DFT results

BaAgInGa₂ [#44] / vdW-DF-cx / formation energy from the elements: -0.43 eV per atom